DFT results

Calculations on the etch step Cl2(g) → Cl (held as an anion, near the surface but with no covalent bond to it) + Cl (on a further Si and a further Si), with the surface's Si-Si parted (the first reaction of Cl2 near the Si-Si back bond of (*Si)SiCl3; once the site has reacted with 2 Cl2) on Cl-terminated Si(100)-(2×1), one Cl per dimer atom (1.18 nm² surface cell) with HSE06-D3(BJ)//r²SCAN+rVV10 (remark: not checked against measurements; includes the strain of a crowded layer) yield an adsorption energy before reaction (negative if bound) of -0.20 eV and a reaction energy (from the separated reactants to the product) of 0.70 eV.

With ωB97M-V//r²SCAN+rVV10, we obtain for the reaction O-Hf(NEtMe)3* + N2H4 → O-Hf(NEtMe)2(NHNH2)* + HNEtMe (co-reactant's ligand exchange; following O-H* + Hf(NEtMe)4 → O-Hf(NEtMe)3* + HNEtMe; the grafted Hf is bonded to one O and one OH of the surface) on α-cristobalite SiO2(101) surface with a single-silanol density of 4.9 nm⁻² (1.63 nm² surface cell) (remark: not checked against measurements) an adsorption energy before reaction (negative if bound) of -1.00 eV and a reaction energy (from the separated reactants to the separated products, at the best site found) of -0.24 eV.